Computed values

When Sn-substituted AlAs (F-43m, 1.56% Sn occupancy on the Al site, 3.4×10²⁰ cm⁻³) (regular array of uncharged dopant atoms, r2SCAN-optimized cell of the undoped host, site point group -43m) is calculated with r²SCAN (remark: not checked against measurements), the mean nearest-neighbour distance of tin is 2.624 Å, the off-centre displacement of tin is 0.00 Å and the mean nearest-neighbour distance at the substitution site in the pristine host is 2.459 Å.